DFT (PBEsol) run on ordered Ga₀.₇₅Al₀.₂₅N (space group R3̄m, #166) finished: shear modulus (Hill average) = 166.0 GPa, Young's modulus (Hill average) = 404.8 GPa, elastic constant C11 = 510.1 GPa, elastic constant C12 = 127.3 GPa, elastic constant C13 = 83.72 GPa